Computed values

VZnGa (space group P63/mmc), at 3 GPa / OFR2 / total magnetic moment per atom: 0.39 μB/atom
GdAgO2 (space group R-3m) / PBEsol+U+SOC / total magnetic moment per atom: 1.74 μB/atom
monoclinic MnCuBaTe3 (space group P2_1/m) / r2SCAN meta-GGA / total magnetic moment per atom: 0.67 μB/atom
magnetite (Fe3O4) (space group Fd-3m), ε_[110] = +2%, uniaxial / MS-PBEl / total magnetic moment per atom: 0.57 μB/atom; vs lab value: unstrained Fe3O4 (inverse spinel, Fd-3m): saturation moment per atom 0.57 μB (0 K, rounded value)
hexagonal NiPtFe4 (space group P6/mmm), (0001) plane strained biaxially by +1% / DFT (PBEsol) / total magnetic moment per atom: 1.43 μB/atom
Li4NiN2 (space group Immm) / DFT (PBEsol) (remark: not the ground state) / total magnetic moment per atom: 0.26 μB/atom
tetragonal CrV4CN4 (space group I4mm) / DFT (PBEsol) / total magnetic moment per atom: 0.16 μB/atom
Rh2CoPtAl4 (space group R-3m), +1% biaxial strain in the (0001) plane / DFT-LDA / total magnetic moment per atom: 0.09 μB/atom
cubic GaMnIrFe (space group F-43m) / HSE06 hybrid DFT / total magnetic moment per atom: 1.98 μB/atom
cubic Cr3Ge (space group Fm-3m) / WC (remark: doubtful) / total magnetic moment per atom: 0.47 μB/atom
hexagonal Ir3PuB2 (space group P6/mmm) / MGGAC / total magnetic moment per atom: 0.87 μB/atom
tetragonal Ga2ZnIr2Co2Fe (space group P4mm) / BEEF-vdW / total magnetic moment per atom: 0.60 μB/atom